DFT results

formula & space group & system & functional & remark & result \\
\hline
orthorhombic CuPSe & No. 62 & - & HSEsol & - & V/N 18.9 Å3/atom \\
tetragonal Hf$_{3}$Os$_{2}$GaBi & No. 139 & - & r²SCAN & - & magnetic moment 0.00 μB/atom \\
cubic LuNi$_{4}$In(100) slab & No. 216 & - & r²SCAN & on (100), next to Lu and Ni & adsorption energy ΔE$_{ads}$ of NH$_{3}$ dissociated into neighboring fragments, calculated with r2SCAN -1.64 eV \\
YScMg7Sn & P4/mmm & - & r²SCAN & - & density 2.95 g/cm3; energy relative to competing phases 75 meV per atom; energy of cohesion 2.49 eV/atom; DOS at E$_{F}$ 0.60 per eV per atom \\
rhombohedral AcB$_{2}$C & No. 166 & - & r²SCAN & - & compression modulus 128 GPa \\
KCr20S32 & Cm & - & r²SCAN & - & density 3.20 g/cm3; energy relative to competing phases 50 meV per atom; energy of cohesion 4.11 eV/atom; DOS at E$_{F}$ 0.32 per eV per atom \\
tetragonal CuAl$_{3}$P$_{2}$Se$_{2}$ & No. 115 & - & HSE06 & - & N$_{v}$*K* for holes (HSE06) 1.4; smallest eigenvalue of the HSE06 hole effective mass tensor 0.95 m_e; largest principal hole effective mass (HSE06) 2.00 m_e; HSE06 minimum direct VB1–VB2 splitting near the VBM 0.04 eV; assured p-type complexity factor at the HSE06 level 1.3; assured hole DOS mass m$_{dh}$ calculated with the HSE06 hybrid functional 1.28 m_e \\
tetragonal Na$_{2}$TiGeO$_{5}$ & No. 129 & - & r²SCAN & - & weighted surface energy of the Wulff shape 0.77 J/m²; flatness of the equilibrium crystal shape 1.75; elongation of the Wulff shape 1; Wulff crystal sphericity 0.85; formation energy at a particle size of 5 nm -2.352 eV/atom \\
tetragonal TiTaO$_{4}$ & No. 109 & - & HSE06 & - & calculated minimum direct energy gap 1.92 eV \\
monoclinic ScZrTe$_{4}$ & No. 10 & - & r²SCAN & - & modulus of rigidity 12 GPa; elastic modulus (E) 30 GPa \\
Hf4Ir2Pd2Sn2SbAs & R3m & - & MS2 & - & V/N 20.1 Å3/atom \\
monoclinic Be$_{2}$InAsTe$_{2}$ & No. 9 & - & HSE06 & - & calculated E$_{gap}$ 2.25 eV \\
Sr6Cr2Ge3MoO18 & P-3m1 & - & r²SCAN & - & calculated E$_{gap}$ 0.95 eV \\
Ta5Ga2Sn & Fmmm & (110) surface & r²SCAN & - & surface energy γ 2.40 J/m² \\
hexagonal SmZr$_{2}$N$_{3}$ & No. 186 & - & r²SCAN & - & enthalpy of formation -1.87 eV/atom \\
monoclinic Sr$_{16}$Hf$_{7}$WO$_{32}$ & No. 10 & - & PBE0 & the magnetic order is undecided & magnetic moment 0.04 μB/atom \\